[r2SCAN+rVV10] CuMnP2S6 [C2]: density-of-states mass of the electrons = 3.57 mₑ, electron mass in the lightest direction = 1.08 mₑ, electron mass in the heaviest direction = 7.71 mₑ, electrons' distance to the next band at their edge = 1.81 eV, density-of-states mass of the holes = 4.95 mₑ, hole mass in the lightest direction = 1.34 mₑ